Calculated properties

We ran rev-vdW-DF2 on adsorbed cyclo-C(CHCO)CHCHCHCH on the (100) surface of rhodium and found that its q$_{ads}$ (Bader) is -0.71 e, its ΔWF on adsorption, 1.16 nm² per adsorbate is -0.69 eV and its largest harmonic frequency of the adsorbed species is 3069 1/cm.